First-principles data

Task: estimate the PBEsol result for a neutral In vacancy in InGaAl4Sb6 (Pm) (48-atom cell, from the pure elements) (remark: doubtful).
Answer: formation energy 1.98 eV

Task: estimate the SOGGA result for neutral gallium on the copper site in Ni3Cu2Ga (Cmmm, no. 65) (relative to the pure elements, supercell of 36 atoms) (remark: doubtful: it includes the strain energy of another functional's geometry).
Answer: formation energy -1.26 eV

Task: estimate the MACE-MPA-0 (machine-learned potential) result for a neutral Pd vacancy in K2PdO2 (Cmc21) (30-atom cell, from the pure elements).
Answer: formation energy 1.41 eV

Task: estimate the r2SCAN+SOC result for neutral scandium on the sulfur site in ScZrS (P4/nmm, no. 129) (relative to the pure elements, supercell of 24 atoms).
Answer: formation energy 5.68 eV

Task: estimate the r2SCAN result for a neutral iron monovacancy in FeIrGa (P-62m, no. 189) (relative to the pure elements, supercell of 27 atoms).
Answer: formation energy 1.22 eV

Q: What does MS-B86bl give for a neutral Hg interstitial in RbLiHgF6 (P312) (27-atom cell, from the pure elements) (remark: doubtful: it includes the strain energy of another functional's geometry)?
A: The formation energy is -3.70 eV.

Q: What does r2SCAN+D3(BJ) give for neutral interstitial yttrium in YZnGa5 (P4/mmm, no. 123) (relative to the pure elements, supercell of 28 atoms)?
A: The formation energy is -2.99 eV.

Q: What does TM give for neutral interstitial tin in Hf2Sn2S5Te3 (Cm, no. 8) (relative to the pure elements, supercell of 36 atoms) (remark: doubtful: it includes the strain energy of another functional's geometry)?
A: The formation energy is -0.40 eV.

Task: estimate the WC result for a neutral Hf-on-Ti antisite in HfZr2TiN4 (P3m1) (32-atom cell, from the pure elements) (remark: doubtful: it includes the strain energy of another functional's geometry).
Answer: formation energy -0.50 eV

Task: estimate the r2SCAN result for neutral interstitial palladium in Ca2Pd4AlGe3 (P-4m2, no. 115) (relative to the pure elements, supercell of 30 atoms).
Answer: formation energy 0.79 eV

Q: What does PBEsol give for a neutral indium monovacancy in Cs2RbInI4 (P2/m, no. 10) (relative to the pure elements, supercell of 32 atoms)?
A: The formation energy is 1.11 eV.

Q: What does LDA give for a neutral gallium monovacancy in InGa2AlAs4 (Amm2, no. 38) (relative to the pure elements, supercell of 64 atoms) (remark: doubtful: it includes the strain energy of another functional's geometry)?
A: The formation energy is 3.34 eV.

Q: What does PBEsol give for a neutral iridium monovacancy in Zr2IrCo3 (R-3m, no. 166) (relative to the pure elements, supercell of 24 atoms)?
A: The formation energy is 3.56 eV.

Task: estimate the r2SCAN+SOC result for neutral aluminum on the rhodium site in LaRhPd2Al4 (R-3m, no. 166) (relative to the pure elements, supercell of 32 atoms).
Answer: formation energy 2.30 eV

Task: estimate the PBEsol result for a neutral copper monovacancy in Ir4Cu3O12 (Im-3, no. 204) (relative to the pure elements, supercell of 38 atoms).
Answer: formation energy 1.37 eV

Task: estimate the PET-MAD-S 1.6 (machine-learned potential) result for a neutral Cd vacancy (site 4 of 5) in Cd5ZnS3Se3 (Pm) (24-atom cell, from the pure elements).
Answer: formation energy 3.81 eV

Q: What does PBEsol give for a neutral hafnium monovacancy in Hf2NiAl3 (R-3m, no. 166) (relative to the pure elements, supercell of 24 atoms)?
A: The formation energy is 2.72 eV.

Task: estimate the r2SCAN result for a neutral Pd-on-Mg antisite in MgPt6Pd (Fm-3m) (32-atom cell, from the pure elements) (remark: doubtful).
Answer: formation energy 2.65 eV

Task: estimate the PBEsol result for neutral aluminum on the gallium site (site 2 of 2) in Ga4Al3As7 (R3, no. 146) (relative to the pure elements, supercell of 42 atoms).
Answer: formation energy -0.25 eV

Task: estimate the r2SCAN result for a neutral interstitial hydrogen atom in Ba2CuTeO6 (I4/mmm, no. 139) (relative to the pure elements, supercell of 30 atoms) (remark: doubtful: it includes the strain energy of another functional's geometry).
Answer: formation energy -0.12 eV

Q: What does LDA give for a neutral S vacancy (site 2 of 3) in InGa7Se5S3 (P3m1) (48-atom cell, from the pure elements) (remark: doubtful: it includes the strain energy of another functional's geometry)?
A: The formation energy is 2.26 eV.

Q: What does LDA give for a neutral Te vacancy in Rb2TeBr4I2 (I4/m) (36-atom cell, from the pure elements) (remark: doubtful: it includes the strain energy of another functional's geometry)?
A: The formation energy is 2.16 eV.

Task: estimate the SCAN+rVV10 result for neutral antimony on the thallium site (site 1 of 2) in TlSbSe2 (P1, no. 1) (relative to the pure elements, supercell of 32 atoms) (remark: doubtful: it includes the strain energy of another functional's geometry).
Answer: formation energy 1.62 eV

Q: What does PBEsol give for a neutral lanthanum monovacancy in LaSc2Ga2 (I4/mmm, no. 139) (relative to the pure elements, supercell of 25 atoms)?
A: The formation energy is 4.40 eV.